{"compound": "As5 Ge2 Pt1 Sc1", "space_group": "P2_1/m", "method": "r2SCAN+rVV10", "density [g/cm³]": 6.27, "energy above competing phases [meV/atom]": 223, "cohesive energy [eV/atom]": 4.11, "states at Fermi level [per eV per atom]": 0.13}
{"compound": "Ac2Cu2O5", "space_group": "P42/m", "method": "r2SCAN+U", "density [g/cm³]": 8.26, "energy above competing phases [meV/atom]": 54}
{"compound": "Ge2 N5 Ti1 Zr1", "space_group": "R3m", "method": "r2SCAN", "density [g/cm³]": 5.63, "energy above competing phases [meV/atom]": 90, "cohesive energy [eV/atom]": 5.58, "states at Fermi level [per eV per atom]": 0.14}
{"compound": "tetragonal cupric ferrite", "space_group": "I4_1/amd", "method": "r2SCAN+U", "density [g/cm³]": 5.35, "energy above competing phases [meV/atom]": 92, "measured": "CuFe2O4 (tetragonal spinel, I41/amd): density 5.38 g/cm³"}
{"compound": "Bi1 In2 Na1", "space_group": "P4/mmm", "method": "r2SCAN", "density [g/cm³]": 7.10, "energy above competing phases [meV/atom]": 68, "cohesive energy [eV/atom]": 2.21, "states at Fermi level [per eV per atom]": 0.44}
{"compound": "RbAu (rubidium auride)", "space_group": "Cmcm", "method": "r2SCAN", "density [g/cm³]": 6.51, "energy above competing phases [meV/atom]": -14, "cohesive energy [eV/atom]": 2.40, "measured": "RbAu (CsCl type, Pm-3m): density 6.78 g/cm³"}
{"compound": "S5 Ta2", "space_group": "C2/m", "method": "rev-vdW-DF2", "density [g/cm³]": 5.63, "energy above competing phases [meV/atom]": 65}
{"compound": "Si1 Y4 Zr1", "space_group": "Cmcm", "method": "r2SCAN", "density [g/cm³]": 4.68, "energy above competing phases [meV/atom]": 51, "cohesive energy [eV/atom]": 4.80, "states at Fermi level [per eV per atom]": 0.86}
{"compound": "Fe1 Ge1 Mo1", "space_group": "Pnma", "method": "r2SCAN", "density [g/cm³]": 8.87, "energy above competing phases [meV/atom]": 101, "cohesive energy [eV/atom]": 4.74, "states at Fermi level [per eV per atom]": 0.70}
{"compound": "Ga1 O6 Sn1 Ta1", "space_group": "P-1", "method": "r2SCAN+rVV10", "density [g/cm³]": 7.80, "energy above competing phases [meV/atom]": 12, "cohesive energy [eV/atom]": 6.02}
{"compound": "Br3 Ca1 Ga1", "space_group": "R-3c", "method": "r2SCAN", "density [g/cm³]": 3.51, "energy above competing phases [meV/atom]": 105, "cohesive energy [eV/atom]": 3.33}
{"compound": "Cu1 Ge2 In1 P4", "space_group": "I-4", "method": "r2SCAN+rVV10", "density [g/cm³]": 4.55, "energy above competing phases [meV/atom]": 1, "cohesive energy [eV/atom]": 3.83}
{"compound": "Co3 In1", "space_group": "P4/nmm", "method": "r2SCAN", "density [g/cm³]": 8.60, "energy above competing phases [meV/atom]": 83, "cohesive energy [eV/atom]": 4.07, "states at Fermi level [per eV per atom]": 0.63}
{"compound": "Cu5 Ga1 O3 S1", "space_group": "P-3m1", "method": "r2SCAN+rVV10", "density [g/cm³]": 5.78, "energy above competing phases [meV/atom]": 129, "cohesive energy [eV/atom]": 4.27}
{"compound": "Hg1 Mn1 S2", "space_group": "R3m", "method": "r2SCAN", "density [g/cm³]": 5.61, "cohesive energy [eV/atom]": 3.04}
{"compound": "ErNi4B", "space_group": "P6/mmm", "method": "r2SCAN", "density [g/cm³]": 9.57, "energy above competing phases [meV/atom]": -22, "states at Fermi level [per eV per atom]": 0.37}
{"compound": "ordered Ga1.5Al0.5O3", "space_group": "Cm", "method": "r2SCAN", "density [g/cm³]": 5.42, "energy above competing phases [meV/atom]": 5, "cohesive energy [eV/atom]": 5.30}
{"compound": "Na1 Si2 W1", "space_group": "P2_1/c", "method": "r2SCAN", "density [g/cm³]": 6.00, "energy above competing phases [meV/atom]": 66, "cohesive energy [eV/atom]": 4.76, "states at Fermi level [per eV per atom]": 0.35}
{"compound": "K3 Mo4 Na2 Nb4 O24 Sr3", "space_group": "P-43m", "method": "r2SCAN", "density [g/cm³]": 5.21, "energy above competing phases [meV/atom]": 22, "cohesive energy [eV/atom]": 5.81, "states at Fermi level [per eV per atom]": 0.16}
{"compound": "As1 Si1 V1", "space_group": "Pnma", "method": "r2SCAN+rVV10", "density [g/cm³]": 6.03, "cohesive energy [eV/atom]": 4.71, "states at Fermi level [per eV per atom]": 0.148}
{"compound": "Au3 P3 V2", "space_group": "C2/m", "method": "r2SCAN+rVV10", "density [g/cm³]": 10.80, "energy above competing phases [meV/atom]": 81, "cohesive energy [eV/atom]": 4.41, "states at Fermi level [per eV per atom]": 0.26}
{"compound": "BiInWSe5", "space_group": "Pca21", "method": "r2SCAN+rVV10", "density [g/cm³]": 7.33, "energy above competing phases [meV/atom]": 265, "cohesive energy [eV/atom]": 3.70, "states at Fermi level [per eV per atom]": 0.20}
{"compound": "η-AuSn4", "space_group": "Ccce", "system": "treated as non-magnetic", "method": "r2SCAN", "density [g/cm³]": 8.75, "cohesive energy [eV/atom]": 3.26, "states at Fermi level [per eV per atom]": 0.431, "measured": "AuSn4 (Aea2): density 8.931 g/cm³ (297.8 K, specific gravity of alloy at this composition)"}
{"compound": "BaNiC", "space_group": "P21/m", "method": "r2SCAN", "density [g/cm³]": 5.49, "energy above competing phases [meV/atom]": 170, "cohesive energy [eV/atom]": 4.72, "states at Fermi level [per eV per atom]": 0.35}
{"compound": "Ba2CuInS4", "space_group": "P21/c", "method": "r2SCAN", "density [g/cm³]": 4.68, "energy above competing phases [meV/atom]": 46, "cohesive energy [eV/atom]": 4.28}
{"compound": "Bi2 Mn2 Pd1", "space_group": "Imm2", "method": "r2SCAN+rVV10", "density [g/cm³]": 9.41, "energy above competing phases [meV/atom]": 127, "cohesive energy [eV/atom]": 3.40, "states at Fermi level [per eV per atom]": 0.39}
{"compound": "Er1 Ni2 O5 Sc1", "space_group": "Pbam", "method": "r2SCAN+U", "density [g/cm³]": 7.06, "energy above competing phases [meV/atom]": 64}
{"compound": "MoP4", "space_group": "Pmc21", "system": "no spin", "method": "r2SCAN+rVV10", "density [g/cm³]": 4.20, "cohesive energy [eV/atom]": 4.29}
{"compound": "Bi1 Mo1 O5 Sm1", "space_group": "P-1", "method": "r2SCAN+rVV10", "density [g/cm³]": 7.26, "energy above competing phases [meV/atom]": 65, "states at Fermi level [per eV per atom]": 0.19}
{"compound": "B1 O4 W1", "space_group": "I4_1/amd", "method": "r2SCAN", "density [g/cm³]": 8.09, "energy above competing phases [meV/atom]": 108, "cohesive energy [eV/atom]": 6.49}
{"compound": "Br1 O6 P2 Pm1", "space_group": "P2_1/c", "method": "r2SCAN+rVV10", "density [g/cm³]": 3.49, "energy above competing phases [meV/atom]": 49}
{"compound": "Co2 Cu1 Se3", "space_group": "P2_1/m", "method": "r2SCAN+rVV10", "density [g/cm³]": 5.82, "energy above competing phases [meV/atom]": 138, "cohesive energy [eV/atom]": 3.89}